formula  system  theory  remark  result
perovskite SrZrO3 with 4 Sn for Zr in 8 formula units  one quasi-random cell, stress-free, space group P-1  PBEsol  not checked against measurements  softest optical mode frequency at Γ (40 atoms per cell, LO-TO splitting not included) 71 cm⁻¹; max. optical phonon freq. at Γ (40-atom cell, no NAC) 773 cm⁻¹
Nd-substituted BaTiO₃ perovskite (2 Nd replacing Ba, 1 Ba vacancy, 8-f.u. cell)  lowest-energy arrangement identified, zero stress, space group P4mm  PBEsol  not checked against measurements  softest optical mode frequency at Γ (39 atoms per cell, LO-TO splitting not included) 61 cm⁻¹; max. optical phonon freq. at Γ (39-atom cell, no NAC) 796 cm⁻¹
Ruddlesden-Popper phase Sr₅Ti₄O₁₃ with 2 La-for-Sr and 2 Na-for-Sr substitutions per 2 formula units  lowest arrangement found, stress-free, space group Cc  PBEsol  not checked against measurements; its symmetry isn't settled  softest optical mode frequency at Γ (44 atoms per cell, LO-TO splitting not included) 5 cm⁻¹; max. optical phonon freq. at Γ (44-atom cell, no NAC) 840 cm⁻¹
perovskite cell of 8 BaZrO₃ units with 1 of its zirconium atoms replaced by cerium  SG R-3, σ_ij = 0  PBEsol  not checked against measurements  softest optical mode frequency at Γ (40 atoms per cell, LO-TO splitting not included) 41 cm⁻¹; max. optical phonon freq. at Γ (40-atom cell, no NAC) 770 cm⁻¹
TiO₂ in the rutile structure with Ti partially replaced by Y and P (1 and 1, respectively, in 16 formula units)  minimum-energy configuration among those examined, symmetry P1, at zero applied stress  PBEsol  not checked against measurements; the rutile cell can't hold a distortion that may lower it  softest optical mode frequency at Γ (48 atoms per cell, LO-TO splitting not included) 50 cm⁻¹; max. optical phonon freq. at Γ (48-atom cell, no NAC) 1045 cm⁻¹
perovskite-phase CaTiO₃ with Na occupying 2 of the Ca sites and Ta occupying 2 of the Ti sites in 8 formula units  single stress-free SQS cell, P1  PBEsol  not checked against measurements  softest optical mode frequency at Γ (40 atoms per cell, LO-TO splitting not included) 53 cm⁻¹; max. optical phonon freq. at Γ (40-atom cell, no NAC) 870 cm⁻¹
BaZrO₃ perovskite containing 1 zirconium vacancy and 2 oxygen vacancies per 8 formula units  lowest in energy of the configurations tested, no applied stress, space group Pm  PBEsol  not checked against measurements; its symmetry isn't settled  softest optical mode frequency at Γ (37 atoms per cell, LO-TO splitting not included) 17 cm⁻¹; max. optical phonon freq. at Γ (37-atom cell, no NAC) 782 cm⁻¹
Sr-alloyed rock-salt CaO containing 2 Sr in place of Ca per 16 formula units  one quasi-random cell, stress-free, space group Fmmm  PBEsol  not checked against measurements  softest optical mode frequency at Γ (32 atoms per cell, LO-TO splitting not included) 136 cm⁻¹; max. optical phonon freq. at Γ (32-atom cell, no NAC) 481 cm⁻¹
perovskite (BaTiO₃)_8 cell with 1 H inserted interstitially and In occupying 1 of the Ti positions  minimum-energy configuration among those examined, symmetry P1, at zero applied stress  PBEsol  not checked against measurements  softest optical mode frequency at Γ (41 atoms per cell, LO-TO splitting not included) 87 cm⁻¹; max. optical phonon freq. at Γ (41-atom cell, no NAC) 3081 cm⁻¹
perovskite BaZrO₃ with 1 Al_Zr and 1 Nb_Zr substitutions in 8 formula units  lowest arrangement found, stress-free, space group Pm-3m  PBEsol  not checked against measurements; its symmetry isn't settled  softest optical mode frequency at Γ (40 atoms per cell, LO-TO splitting not included) 21 cm⁻¹; max. optical phonon freq. at Γ (40-atom cell, no NAC) 818 cm⁻¹